Computed values

Task: estimate the RPBE//rev-vdW-DF2 result for the reaction Co(EtCp)2* → Co(EtCp)* + (EtCp)* on Si-terminated CoSi2(111) precovered with 2.7 N(CH3)2 per nm² (slab area 1.49 × 10⁻¹⁴ cm² per cell) (remark: the reactant is unbound in this method, so this means little).
Answer: activation barrier from the adsorbed reactant 2.94 eV